Calculated properties

[HSE06 ΔSCF on r2SCAN geometries] amorphous In-Ga oxide (In:Ga = 1:2), O atom (neighbours Ga at 1.84 Å (which has 5 O), Ga at 1.94 Å (5 O), Ga at 2.16 Å (4 O); 2.45 Å from the defect) at an O vacancy holding two H (charge 0; as two H on metals; the missing O was bonded to 3 Ga; nearest metals Ga at 1.9 Å, Ga at 2.3 Å, Ga at 2.7 Å, Ga at 3.0 Å and Ga at 3.3 Å) (remark: not checked against measurements; a learned potential made the glass; includes a lasting rearrangement of the glass): EB(O 1s) − ⟨EB(O 1s, defect-free film)⟩ = -0.41 eV
[PBEsol ΔSCF on HSE06 geometries] SiO2 on Si(001) with in-plane εxx = εyy = +1.5% (tensile), O atom (bonded to 2 Si at 1.62 to 1.69 Å with an angle of 154°; 2.2 Å from the defect's centre; 1.9 Å into the Si from the interface) at a Si vacancy (charge -1; spin moment 1 μB; 2.1 Å into the Si from the interface) in a stack (remark: atoms' shifts narrowly missed their lab check; one small model of the interface; the mean of any spin-split line; atoms move off their sites; includes this model's interface dipole): O 1s binding energy shift relative to the average inside the defect-free amorphous SiO2 = -2.27 eV
[r2SCAN ΔSCF on r2SCAN+rVV10 geometries] α-cristobalite SiO2(101) with 4.9 single silanols per nm², O atom (in C6H13O3V; bonded to C and V; accepting an H bond from O) of the adsorbed product of the step O-VO(OiPr)2* + H → O-VO(OiPr)(OCMe2)* + H2 (earlier: VO(OiPr)3 binds at O-H and loses OiPr as iPrOH), coverage 0.61 per nm² (remark: not checked against measurements; the product may have lower forms): core-level O 1s binding-energy shift (relative to O bonded to C and V in gaseous VO(OiPr)3) = -0.56 eV, initial-state part of the O 1s shift (relative to O bonded to C and V in gaseous VO(OiPr)3) = -0.14 eV, final-state (screening) part of the O 1s shift (relative to O bonded to C and V in gaseous VO(OiPr)3) = -0.42 eV
[PBEsol ΔSCF on HSE06 geometries] Al2O3 on SiO2 (both amorphous), O atom (bonded to 1 Si at 1.60 Å and 1 Al at 1.76 Å with an angle of 131°; 5.1 Å from the defect's centre; 0.5 Å into the amorphous Al2O3 from the interface) at an O vacancy (charge 0; 2.6 Å into the amorphous Al2O3 from the interface) in a stack (remark: atoms' shifts narrowly missed their lab check; one small model of the interface): O 1s CLS vs. the same atom with the defect absent = -0.07 eV, O 1s ΔBE, initial-state part (with defect minus without, same atom) = -0.08 eV, contribution of final-state screening to the oxygen 1s XPS shift compared with the same atom without the defect = 0.01 eV
[PBEsol ΔSCF on r2SCAN+rVV10 geometries] pristine In0.5Ga0.5As(110), O atom (in O2; bonded to O, and to As of the surface) of reacted O3 (split into O2 (on As and Ga) and O (on As and Ga)), areal coverage of 0.69 per square nanometer (remark: not checked against measurements; the alloy is an ordered stand-in; other products may be lower; less sure, as electrons probably drifted into a level that the hole pulls down): O 1s binding energy shift relative to O bonded to O in gas-phase O3 = -5.19 eV
[r2SCAN ΔSCF on HSE06 geometries] SiO2 on InGaZnO4 (both amorphous), O atom (bonded to 1 H at 1.03 Å and 2 Si at 1.72 to 1.74 Å; bonded to the added H; 3.4 Å into the amorphous SiO2 from the interface) at interstitial H (charge +1; 4.1 Å into the amorphous SiO2 from the interface) in a stack (remark: atoms' shifts narrowly missed their lab check; one small model of the interface): O 1s CLS vs. the same atom with the defect absent = 3.15 eV
[HSE06 ΔSCF] Al2O3 on 4H-SiC(0001), O atom (bonded to 3 Al at 1.79 to 1.96 Å; 4.8 Å from the defect's centre; 4.0 Å into the amorphous Al2O3 from the interface at the C face (000-1) of 4H-SiC) at an O vacancy (charge -2; 1.8 Å into the amorphous Al2O3 from the interface at the C face (000-1) of 4H-SiC) in a stack (remark: atoms' shifts narrowly missed their lab check; one small model of the interface): O 1s binding energy shift relative to the average inside the defect-free amorphous Al2O3 = -0.63 eV
[PBEsol ΔSCF on r2SCAN geometries] monoclinic zirconia, germanium–scandium complex (Ge(Zr)–Sc(Zr)), charge -1, atom: O with 1 Ge at 1.91 Å, 2 Zr at 2.22 to 2.26 Å and 1 Sc at 2.67 Å, 1.9 Å from the defect (remark: such values missed their lab check): O 1s core-level shift relative to the same site in the perfect crystal = -0.18 eV, O 1s BE shift referenced to the mean over O sites in the pristine host = 0.04 eV
[PBEsol ΔSCF on HSE06 geometries] Si(001)–Al2O3 interface, O atom (bonded to 3 Al at 1.77 to 1.94 Å; 5.1 Å from the defect's centre; 2.7 Å into the amorphous Al2O3 from the interface) at an O vacancy (charge 0; 4.3 Å into the amorphous Al2O3 from the interface) in a stack (remark: atoms' shifts narrowly missed their lab check; one small model of the interface): O 1s binding energy shift relative to the average inside the defect-free amorphous Al2O3 = -0.38 eV, O 1s core-level shift in the initial-state approximation, relative to the average for atoms inside the amorphous Al2O3 in the absence of the defect = -0.21 eV, final-state shift ΔEFS(O 1s) vs. the mean line inside a-Al2O3 without the defect = -0.17 eV
[r2SCAN ΔSCF on HSE06 geometries] monoclinic HfO2(001) on amorphous SiO2, O atom (bonded to 1 Si at 1.69 Å and 2 Hf at 2.14 to 2.19 Å; 2.7 Å from the defect's centre; 0.1 Å into the monoclinic HfO2 from the interface) at an O vacancy with added N (charge -1; 0.3 Å into the monoclinic HfO2 from the interface) in a stack (remark: atoms' shifts narrowly missed their lab check; one small model of the interface): O 1s XPS chemical shift from the mean line inside the monoclinic HfO2 layer of the defect-free stack = 0.50 eV
[r2SCAN ΔSCF on r2SCAN+rVV10 geometries] hydroxylated α-Al2O3(1-102) (4.1 terminal OH/nm², 4.1 bridging OH/nm²), O atom (in C5H7O2; bonded to C, and to Al of the surface; accepting an H bond from O; O-C 1.28 Å, O-surface Al 1.99 Å) of reacted acetylacetone (enol) (split into C5H7O2 (on Al) and H (on O)), areal coverage of 0.82 per square nanometer (remark: not checked against measurements; other products may be lower): O 1s binding energy shift relative to O bonded to C in gas-phase acetylacetone = 0.09 eV, initial-state part of the O 1s shift (relative to O bonded to C in gaseous Hacac) = 1.23 eV, final-state effect on the O 1s binding-energy shift with respect to O bonded to C in gaseous acetylacetone = -1.14 eV
[HSE06 ΔSCF on r2SCAN+rVV10 geometries] β-Si3N4(0001) with 6.0 F and 6.0 NH per nm², O atom (bonded to C and Hf; accepting an H bond from N; one of 4 alike) of intact adsorbed Hf(OMe)4, areal coverage of 0.67 per square nanometer (remark: not checked against measurements; at best metastable, as a reacted form is lower): O 1s core-level shift (CLS) from the O with bonded neighbors C and Hf in an isolated Hf(OMe)4 molecule = -0.58 eV
[HSE06 ΔSCF on r2SCAN geometries] amorphous 4:1:1 indium-gallium-zinc oxide, O atom (neighbours In at 2.23 Å (which has 6 O), In at 2.23 Å (6 O), In at 2.23 Å (6 O)), defect-free, melt-quenched sample 7 (remark: not checked against measurements; a learned potential made the glass): EB(O 1s) − ⟨EB(O 1s, defect-free film)⟩ = -0.84 eV
[HSE06 ΔSCF] Al2O3 on In3GaZn2O8 (both amorphous), O atom (bonded to 1 H at 1.00 Å, 1 Zn at 2.00 Å and 2 In at 2.12 to 2.49 Å; bonded to the added H; 6.6 Å into the amorphous In3GaZn2O8 from the other interface) at W on In's site with added H (charge +3; spin moment 1 μB; 7.0 Å into the amorphous In3GaZn2O8 from the interface) in a stack (remark: atoms' shifts narrowly missed their lab check; one small model of the interface; the mean of any spin-split line; includes a wider rearrangement of the stack): O 1s CLS vs. the same atom with the defect absent = 2.70 eV
[r2SCAN ΔSCF on HSE06 geometries] Al2O3-on-GaN heterostructure with (0001) substrate orientation, O atom (bonded to 3 Al at 1.78 to 1.85 Å; 3.5 Å from the defect's centre; 1.4 Å into the amorphous Al2O3 from the interface at the N face (000-1) of GaN) at an N dangling bond (backed by three Ga) with O in place of the N (charge 0; 1.2 Å into the GaN from the interface at the N face (000-1) of GaN) in a stack (remark: atoms' shifts narrowly missed their lab check; one small model of the interface; the glass has partly ordered): O 1s CLS vs. the same atom with the defect absent = -0.05 eV
[r2SCAN ΔSCF] amorphous In-Zn mixed oxide with a molar In-to-Zn ratio of 1:3, O atom (neighbours Zn at 1.89 Å (which has 3 O), Zn at 1.95 Å (4 O), Zn at 1.97 Å (5 O), In at 2.14 Å (5 O); 2.17 Å from the defect) at an O vacancy (charge 0; the missing O was bonded to 1 In and 3 Zn; nearest metals In at 1.7 Å, Zn at 1.8 Å, Zn at 2.1 Å, Zn at 2.5 Å and In at 3.3 Å) (remark: not checked against measurements; a learned potential made the glass; it may ionize in a larger cell): EB(O 1s) − ⟨EB(O 1s, defect-free film)⟩ = 0.04 eV
[PBEsol ΔSCF on r2SCAN+rVV10 geometries] OH-terminated bixbyite In2O3(111) with a bridging OH density of 3.4 nm⁻², O atom (in C2H6InO; bonded to C and In; accepting an H bond from O) of the adsorbed product of the step O-InMe2* + H2O2 → O-InMe(OMe)* + H2O (earlier: InMe3 binds at O-H and loses Me as CH4), areal coverage of 0.56 per square nanometer (remark: not checked against measurements; the product may have lower forms): O 1s XPS chemical shift vs. O bonded to both H and O in the free H2O2 molecule = -5.47 eV
[LAK ΔSCF on r2SCAN geometries] TiN(001)/m-ZrO2(010)/TiN(001) (+5.5 O/nm²), O atom (bonded to 1 Mg at 2.06 Å and 3 Zr at 2.10 to 2.30 Å; bonded to the added Mg; 4.4 Å into the monoclinic ZrO2(010) from the electrode's outer plane) at Mg on Zr's site (3.2 Å into the monoclinic ZrO2(010) from the electrode's outer plane) in a stack (remark: atoms' shifts narrowly missed their lab check; one small model of the interface; includes a wider rearrangement of the stack; the shift's zero is unsure by a few tenths of an eV): O 1s core-level shift relative to the mean binding energy 3 to 5.5 Å from the metal in defect-free monoclinic ZrO2(010) = 0.16 eV
[r2SCAN ΔSCF] amorphous form of Ga2O3, O atom (neighbours Ga at 1.81 Å (which has 4 O), Ga at 1.85 Å (5 O), Ga at 1.96 Å (3 O); 2.5 Å from the defect) at an O vacancy (charge 0; the missing O was bonded to 2 Ga; nearest metals Ga at 1.4 Å, Ga at 1.6 Å, Ga at 2.7 Å, Ga at 3.6 Å and Ga at 3.6 Å) (remark: not checked against measurements; a learned potential made the glass): EB(O 1s) − ⟨EB(O 1s, defect-free film)⟩ = 0.37 eV
[r2SCAN ΔSCF] amorphous 1:2:1 indium-gallium-zinc oxide, O atom (of a hydroxyl; neighbours Ga at 1.87 Å (which has 4 O), Zn at 2.02 Å (4 O); H at 0.970 Å; 0.97 Å from the defect) at interstitial H (charge +1; as a hydroxyl; nearest metals Ga at 2.5 Å, Zn at 2.5 Å, Zn at 2.6 Å, In at 2.8 Å and Ga at 3.0 Å) (remark: a learned potential made the glass; without the cell's charged background, about 0.2 eV higher per unit of positive charge): EB(O 1s) − ⟨EB(O 1s, defect-free film)⟩ = 1.55 eV
[HSE06 ΔSCF] SiO2/GaN (polar faces), O atom (bonded to 2 Si at 1.62 to 1.64 Å with an angle of 128°; 4.0 Å from the defect's centre; 1.4 Å into the amorphous SiO2 from the interface at the N face (000-1) of GaN) at an O vacancy (charge +2; 1.3 Å into the amorphous SiO2 from the interface at the N face (000-1) of GaN) in a stack (remark: atoms' shifts narrowly missed their lab check; one small model of the interface; includes a wider rearrangement of the stack): O 1s binding energy shift relative to the average inside the defect-free amorphous SiO2 = 0.84 eV
[LAK ΔSCF on r2SCAN geometries] amorphous 1:4:1 indium-gallium-zinc oxide, O atom (neighbours Ga at 1.80 Å (which has 4 O), Zn at 1.89 Å (4 O), In at 2.19 Å (6 O); 3.69 Å from the defect) at interstitial H (charge -1; as H on metal; nearest metals Zn at 1.7 Å, In at 1.8 Å, Ga at 2.8 Å, Ga at 2.9 Å and Ga at 3.4 Å) (remark: not checked against measurements; a learned potential made the glass; usually not the lowest form at this charge; without the cell's charged background, about 0.2 eV higher per unit of positive charge): EB(O 1s) − ⟨EB(O 1s, defect-free film)⟩ = -0.70 eV
[r2SCAN ΔSCF on r2SCAN+rVV10 geometries] hydroxylated hexagonal La2O3(0001), with 10.0 OH per nm², surface O atom (bonded to H and La, and to Hf of the adsorbate; donating an H bond to O; 0.2 Å above the adsorbate-free surface's top heavy atom) beside the adsorbed product of the step O-Hf(C5H5)(NMe2)2* + H2O → O-Hf(C5H5)(NMe2)(OH)* + HNMe2 (earlier: HfCp(NMe2)3 binds at O-H and loses NMe2 as HNMe2), coverage 0.83 per nm² (remark: its lab check passed, but had no case like this; one of several forms of this termination; the surface is metastable, as it has a lower form; the substrate's O line converged slowly; the product may have lower forms; a little less sure, as it converged slowly): ΔEB(O 1s) relative to the substrate line = 2.40 eV, O 1s final-state shift vs. the substrate line = 1.16 eV
[r2SCAN ΔSCF] amorphous 2:3:1 indium-gallium-zinc oxide, O atom (neighbours Ga at 1.84 Å (which has 4 O), Zn at 1.90 Å (4 O), In at 2.05 Å (3 O); 2.58 Å from the defect) at an O vacancy holding one H (charge -1; as H on metal; the missing O was bonded to 3 In; nearest metals In at 1.8 Å, In at 2.3 Å, In at 2.5 Å, Zn at 2.9 Å and Ga at 3.0 Å) (remark: not checked against measurements; a learned potential made the glass; metals trap two of the electrons, and in HSE06 such forms are almost never as stable as charge +1; without the cell's charged background, about 0.2 eV higher per unit of positive charge): EB(O 1s) − ⟨EB(O 1s, defect-free film)⟩ = -0.20 eV